First-principles data

[PBE+D4] γ-P3N5 (space group Imm2, no. 44): formation energy per atom = -0.4 eV atom⁻¹ [expt.: P3N5 (phase not stated): formation enthalpy = -71.4 kcal/mol (relative to white phosphorus)]
[DFT-PBE] TiMoWReS8 (space group Pmm2, no. 25) (remark: doubtful: it includes the strain energy of another functional's geometry): formation energy per atom = -0.8 eV atom⁻¹